Simulation summary

| crystal | system | functional | workfunction [eV] |
|---|---|---|---|
| Au₂Cu₃ | (001) film, ca. 15 Å thick | MS0 | 4.93 |